DFT results

monoclinic SnPt3S8 in #10, nanosheet, 1 layer by PET-MAD-S 1.6 (machine-learned potential) (remark: doubtful: it includes the strain energy of another functional's geometry) -> E_f -0.5 eV atom⁻¹
tetragonal LaPd4Sn2 in #136 by GGA-PBEsol -> E_f -0.7 eV atom⁻¹
orthorhombic stannous telluride in #62, nanosheet, 1 layer by vdW-DF2 -> E_f -0.2 eV atom⁻¹
rhombohedral Mg2SbAsSe6 in #146 by PET-OMAD-S+D3(BJ) (machine-learned potential) -> E_f -0.4 eV atom⁻¹
orthorhombic Hf2Ni3 in #64 by GGA-PBEsol -> E_f -0.4 eV atom⁻¹
IrPd2Te6 in P-31m by GGA-PBEsol -> E_f -0.3 eV atom⁻¹
trigonal VMo2CrN4 in #156 by MACE-MPA-0 (machine-learned potential) -> E_f -0.6 eV atom⁻¹
monoclinic Sr2HfBiO6 in #14 by GGA-PBEsol -> E_f -2.6 eV atom⁻¹
W2N3 in P63/mmc, sheet, 1 layer by vdW-DF3-opt2 -> E_f -0.2 eV atom⁻¹
tetragonal Rb2PdH4 in #139 by AM05 (remark: doubtful: it includes the strain energy of another functional's geometry) -> E_f -0.4 eV atom⁻¹
trigonal TlCdInBr6 in #149 by r2SCAN meta-GGA -> E_f -1.1 eV atom⁻¹
tetragonal NaMg2AlS4 in #121 by PET-MAD-S 1.6 (machine-learned potential) -> E_f -1.5 eV atom⁻¹
tetragonal AgZn2AlSe4 in #121 by r2SCAN+SOC (remark: doubtful: it includes the strain energy of another functional's geometry) -> E_f -0.8 eV atom⁻¹
orthorhombic La2SSe2 in #63 by GGA-PBEsol -> E_f -2.1 eV atom⁻¹
rhombohedral Sr2SiGeH12 in #166 by PET-OMAD-S (machine-learned potential) -> E_f -0.2 eV atom⁻¹
tetragonal Mo5Ir4Ni in #123 by HSE06 hybrid DFT (remark: doubtful: it includes the strain energy of another functional's geometry) -> E_f -0.2 eV atom⁻¹